Computed values

With PBEsol ΔSCF on r²SCAN+rVV10 geometries, we obtain for a C atom (in C4H10O3P; bonded to 2 H and 2 C; C-C 1.52 Å) of reacted BuPO3H2 (split into C4H10O3P (on Si) and H (on O)) on dried amorphous SiO2 surface with strained, exposed Si and a free OH density of 1.4 nm⁻² (surface concentration Γ = 0.69 nm⁻²) (remark: not checked against measurements; one small patch, and a learned potential made the glass; the surface is metastable, as it has a lower form; other products may be lower) a core-level C 1s binding-energy shift (relative to C bonded to 2 H and 2 C in gaseous BuPO3H2, 1.52 and 1.52 Å from its heavy neighbours) of -0.03 eV.